First-principles data

compound  system  theory  length of the shortest adsorbate-to-surface Nb-Ir bond [Å]
NbCl5(ads) on clean Ir(111)  non-dissociative adsorption, θ = 0.98 nm⁻²  vdW-DF2  2.49